crystal  case  method  mean titanium-nitrogen bond length to the surface before the kick [Å]  mean oxygen-titanium bond length to the surface before the kick [Å]  mean internal Ti-O bond length of the group before the kick [Å]  total QTAIM charge of the group prior to recoil [e]  initial Bader charge of the Ti recoil atom [e]  pre-recoil average Bader net charge of the nitrogen atoms bonded to it [e]
initially bare TiN(100), then modified (N replaced by 2 O: 2.8 per nm²)  recoil ejection of TiO3 from the surface, kick along the outward normal to the group TiO3 as a whole with ligands that it shared with its neighbours, which has 3 Ti-N and 8 O-Ti bonds to the surface and whose Ti lies 1.64 Å below the highest atom, 0.71 nm² cell at 0 K  r²SCAN  2.31  2.19  1.99  -1.64  1.99  -1.71